Q: What does r2SCAN+rVV10 give for the reaction Ru(acac)2(CO)2 → RuC12H14O6* (in which the surface's Si-Si bond parts; Ru(acac)2(CO)2 = bis(acetylacetonato)dicarbonylruthenium) on Si(100)-2×1:H, with a single H on every dimer atom (in-plane cell area 2.36 nm²)?
A: The d_TS(C–Si) of the bond formed in the reaction is 2.88 angstrom, the d_TS(O–Si) of the bond formed in the reaction is 1.94 angstrom, the Si-Si distance at the transition state, for a bond that the reaction breaks is 3.01 angstrom and the lower bound on the magnitude of the imaginary vibrational frequency at the transition state is 299 cm⁻¹.